Computed values

Within r2SCAN meta-GGA, a neutral In monovacancy (VIn) (5-fold site) in CaPd2In7 (I4/mmm) (relative to the pure elements, supercell of 30 atoms) is found to have a defect formation energy of 1.27 eV.